| Formula | Symmetry | Case | Method | Remark | Result |
|---|---|---|---|---|---|
| orthorhombic Cs2CoSiO4 | Cmc21 | FM | LAK | - | largest spin moment on one atom 2.618 μB |
| trigonal LuInGa2O6 | P-3m1 | - | hybrid DFT (HSE06) | - | computed smallest direct gap 3.867 eV |
| GeSiO4 | I-4 | +2.25% biaxial strain in the (001) plane | GW (G₀W₀@PBE) | - | computed smallest direct gap 7.517 eV |
| orthorhombic TaTi3Si4 | Pmmm | at 4.5 gigapascals | DFT (PBEsol) | - | volume 14.1 Å³/atom |
| trigonal Cd4Hg2SeTe5 | P3m1 | (0001) in-plane biaxial strain of +1.2% | DFT (PBEsol) | - | lattice constant a 4.608 Å; lattice constant c 22.06 Å; density 6.418 g/cm³; mean distance to the nearest neighbour 2.786 Å; shortest distance from Se to its first shell of neighbours 2.677 Å; longest distance from Se to its first shell of neighbours 2.740 Å |
| orthorhombic Ta2NbAsO10 | Amm2 | (001) in-plane biaxial strain of +1.5% | DFT (PBE) | - | energy relative to the unstrained cell 3.847 meV/atom; mean in-plane stress, positive in tension 2.475 GPa |
| monoclinic SnGeSiSe6 | P2 | - | HSE06@PBE | - | computed band gap 1.05 eV |
| trigonal ordered Sc0.5Al0.5N | P3m1 | (0001) in-plane biaxial strain of -3% | DFT (PBE) | - | strain normal to the (0001) plane 3.223 % |
| rhombohedral ordered CdS0.2Se0.4Te0.4 | R3m | (0001) in-plane biaxial strain of -4.5% | DFT (PBE) | - | strain normal to the (0001) plane 3.802 % |
| rhombohedral CdAl2GeO6 | R3 | under +0.75% shear between [1-100] and [11-20] | HSE06@PBE | - | computed smallest direct gap 4.266 eV |
| rhombohedral Sc2O3 (scandium sesquioxide) | R3m | uniaxially strained by +2.4% along [11-20] | DFT (PBEsol) | - | mean transverse strain -0.957 % |
| rhombohedral MnSnO3 (manganese metastannate) | R3c | at 2.5 gigapascals | DFT (r2SCAN) | - | net moment 1.00 μB/atom |
| orthorhombic ordered Sc0.4In0.2Al0.4N | Immm | uniaxially strained by -1.5% along [100] | DFT (r2SCAN) | - | hole mass (harmonic mean over directions) 0.516 m_e; energy relative to the unstrained cell 3.358 meV/atom; uniaxial stress, positive in tension -6.630 GPa |
| tetragonal ThAs2 (thorium diarsenide) | P4/nmm | - | PET-OMat-S (machine-learned potential) | - | elastic constant C44 24.34 GPa; Poisson's ratio (Hill average) 0.319; longitudinal speed of sound in a polycrystal 4.000 km/s; transverse speed of sound in a polycrystal 2.062 km/s; elastic Debye temperature 237.4 K |
| cubic ordered Al0.75Ga0.25N | Pm-3m | at 6 gigapascals | DFT (PBEsol) | without LO-TO splitting | top optical phonon 698 cm-1 |
| tetragonal PbTi2SnO6 | P4/mmm | at 1.5 gigapascals | DFT (PBEsol) | - | volume 11.9 Å³/atom |
| MnCoPd3Pt3 | Pmm2 | +4.5% shear strain between [010] and [100] | DFT (PBE) | - | net moment 0.96 μB/atom |
| CoBr2 (cobaltous bromide) | - | nanosheet, uniaxial strain of +2.4% parallel to the shortest primitive vector | optB88-vdW | - | net moment 0.98 μB/atom |
| monoclinic TiSiO4 (titanium orthosilicate) | P2 | (001) in-plane biaxial strain of -0.5% | hybrid DFT (HSE06) | - | computed smallest direct gap 5.804 eV |
| WCrO4 | Cmmm | +1.5% uniaxial strain along [001] | MACE-MPA-0 (machine-learned potential) | doubtful: it relaxed to a cell whose proportions differ from the given one's by over 8% | energy relative to the unstrained cell 2.487 meV/atom; uniaxial stress, positive in tension 4.725 GPa |
| InB3N4 | C2/m | - | rev-vdW-DF2 | - | energy of formation -0.64 eV/atom |
| hexagonal Mn6PbCSn3 | P63/mmc | - | DFT (PBE) | - | largest spin moment on one atom 2.140 μB |
| monoclinic BaSb2 | P21/m | uniaxially strained by +1.5% along [010] | DFT (PBE) | - | longest distance from Ba to its first shell of neighbours 4.546 Å; mean transverse strain -0.454 % |
| monoclinic KNaNiF5 | C2/m | - | DFT (r2SCAN) | - | computed gap between filled and empty bands at the mesh's k-points, which can be wider than the band gap (0 if under 0.1 eV) 1.12 eV |